Calculated properties

compound & symmetry & system & method & result \\
\hline
TlSmSe$_{2}$ & R-3m & carriers: both & PBEsol, with HSE06's band energies & n-type density-of-states effective mass from HSE06 bands 2.49 mₑ; hole mobility μ$_{h}$ along the most favorable axis, calculated with full matrix elements 160 cm2/V·s; μ$_{p}$ in the basal plane of a uniaxial (tetragonal, trigonal or hexagonal) crystal 110 cm2/V·s; c-axis hole mobility (tetragonal, trigonal or hexagonal crystal) 160 cm2/V·s; weighted hole mobility μ(m*$_{DOS}$/m$_{e}$)^(3/2) 17 cm2/V·s; hole momentum relaxation time 19 fs \\
calcium orthotellurate & R3 & carriers: electrons & PBEsol, with HSE06's band energies & n-type density-of-states effective mass from HSE06 bands 0.57 mₑ \\
PbSb2O6-type CaSb2O6 & P-31m & carriers: electrons & PBEsol, with HSE06's band energies & n-type density-of-states effective mass from HSE06 bands 0.41 mₑ \\